Computed values

* non-crystalline SiO$_2$, one HF molecule, at the bottleneck of one simulation cell, within a ring of 8 Si and 8 O, centered 2.17 Å from the nearest atom of the unperturbed glass, shortest contact H···O 1.58 Å: r²SCAN+rVV10 (remark: not checked against measurements; a learned potential made the glass) activation energy of permeability (peak of the lowest-barrier path across the glass, gas-phase reference) -0.05 eV, percolation barrier for diffusion through the glass, measured from the deepest site 0.47 eV, zero-point energy (ZPE) correction to the energy barrier for permeation 0.08 eV